First-principles data

With r2SCAN meta-GGA, we obtain for AlTl2KF6 (#225) a formation energy from the elements of -2.98 eV/atom.

Calculations on RbCeTe2 (R-3m) with DFT (PBE) yield a formation energy from the elements of -1.37 eV/atom.

With r2SCAN meta-GGA, we obtain for Ga2ZnTh (#63) a formation energy from the elements of -0.58 eV/atom.

With r2SCAN meta-GGA, we obtain for FeMnW (#74) a formation energy from the elements of 0.14 eV/atom.